First-principles data

Calculations on TaNb3N4 [#187] with GGA-PBE yield a density of states within about 0.4 eV of the Fermi level of 0.195 states/eV per atom. With r²SCAN+D3(BJ)-ATM, we obtain for the point defect Sn_Ge^0 (site 2 of 4) in SnGe4 [#12] (30 atoms per supercell) a density of states within about 0.4 eV of the Fermi level of 0.032 states/eV per atom.